DFT results

trigonal Cl6 Cs1 Hg1 Sb1 (space group P312) by r2SCAN with spin–orbit coupling -> valence spin splitting 6 meV, conduction spin splitting 0.00 meV
rhombohedral Cs1 I6 Li2 Sc1 (space group R-3) by r2SCAN with spin–orbit coupling -> valence spin splitting 0.00 meV, valence spin splitting coefficient α 0.00 eV Å, conduction spin splitting 0.00 meV, conduction spin splitting coefficient α 0.00 eV Å
Na14Mg2O9 (space group P-3) by r2SCAN with spin–orbit coupling -> valence spin splitting 0.00 meV, valence spin splitting coefficient α 0.00 eV Å, conduction spin splitting 0.00 meV, conduction spin splitting coefficient α 0.00 eV Å
orthorhombic C<sub>10</sub>H<sub>10</sub>BiN<sub>11</sub> (space group Cmc2<sub>1</sub>) by r2SCAN with spin–orbit coupling -> valence spin splitting 5 meV, conduction spin splitting 57 meV, conduction spin splitting coefficient α 0.29 eV Å